Simulation summary

| compound | space group | case | method | remark | formation energy [eV per atom] |
|---|---|---|---|---|---|
| rhombohedral VOF | #148 | - | revTPSS | doubtful: it includes the strain energy of another functional's geometry | -2.41 |
| hexagonal Li4NCl | #187 | - | MACE-MPA-0 (machine-learned potential) | doubtful: it includes the strain energy of another functional's geometry | -0.67 |
| TiHfO6 | - | two-dimensional structure | MACE-MPA-0 (machine-learned potential) | - | -2.33 |
| KLaRu2O6 | P4/mmm | - | SevenNet-0 (machine-learned potential) | - | -1.72 |
| monoclinic NbTa2HfC4 | #10 | - | MS2 | doubtful: it includes the strain energy of another functional's geometry | -0.68 |
| orthorhombic CdAu2Pt4Li | #47 | - | r2SCAN meta-GGA | doubtful: it includes the strain energy of another functional's geometry | -0.18 |
| trigonal Ni2Pd | #164 | - | r2SCAN meta-GGA | doubtful: it includes the strain energy of another functional's geometry | 0.08 |
| rhombohedral SnNi2Sc2Te | #160 | - | DFT (PBE) | doubtful: it includes the strain energy of another functional's geometry | -0.74 |
| monoclinic NbTaS5 | #11 | - | DFT (PBEsol) | doubtful: it relaxed to a cell whose proportions differ from the given one's by over 8% | -0.66 |
| hexagonal Bi3Zr5Sb | #193 | - | MACE-MPA-0 (machine-learned potential) | - | -0.44 |
| Co4GeSi | R-3m | - | PET-OMat-S (machine-learned potential) | - | -0.06 |
| orthorhombic BC2P | #17 | - | MACE-MPA-0 (machine-learned potential) | - | 0.25 |
| monoclinic Nb2Pb3O8 | #5 | - | DFT (PBE) | doubtful: it includes the strain energy of another functional's geometry | -1.97 |
| W2MoO9 | Cmmm | - | revTPSS | doubtful: it includes the strain energy of another functional's geometry | -1.87 |
| TaNb3C2N2 | Pm | - | DFT (PBEsol) | - | -0.84 |
| trigonal AlBN2 | #164 | - | DFT-LDA | doubtful: it includes the strain energy of another functional's geometry | -0.69 |
| monoclinic Ni4GeSi3 | #11 | - | DFT-LDA | doubtful: it includes the strain energy of another functional's geometry | -0.54 |
| PdAu2Cu3Sn2 | Pm | - | revTPSS | doubtful: it includes the strain energy of another functional's geometry | -0.15 |
| monoclinic SnPbSTe | #8 | - | DFT (PBEsol) | - | -0.40 |
| K2NiF4-type ZrBa2O4 | - | - | DFT (PBE) | - | -3.09 |
| orthorhombic Cu2NbZr | #38 | - | DFT (PBE) | - | 0.03 |
| LuAlTa2O8 | P2 | - | DFT (PBEsol) | - | -3.17 |
| rhombohedral Mn2YO4 | #166 | - | r2SCAN+rVV10 | doubtful: it includes the strain energy of another functional's geometry | -2.62 |
| rhombohedral HfSiC2 | #160 | - | SevenNet-l3i5+D3(BJ) (machine-learned potential) | - | -0.07 |
| rhombohedral Bi2PdPtY2 | #160 | - | SevenNet-0 (machine-learned potential) | - | -0.99 |
| monoclinic Sn2Ti2S5Se3 | #6 | - | rev-vdW-DF2 | - | -0.83 |
| orthorhombic Ge3CO8 | #65 | - | revPBE+D3(BJ) | doubtful: it includes the strain energy of another functional's geometry | -0.82 |
| orthorhombic AlYLa2O6 | #38 | - | DFT (PBE) | doubtful: it includes the strain energy of another functional's geometry | -3.27 |
| Ruddlesden–Popper Zr2Ba3O7 | - | - | optB88-vdW | - | -3.56 |
| orthorhombic Zn2Mg2SiGeO8 | #44 | - | MACE-MPA-0 (machine-learned potential) | - | -2.27 |
| rhombohedral Al3InO6 | #146 | - | DFT (PBEsol) | - | -2.70 |
| trigonal GeBi2Sb2Te7 | #156 | - | PET-OMAD-S (machine-learned potential) | doubtful: it includes the strain energy of another functional's geometry | -0.16 |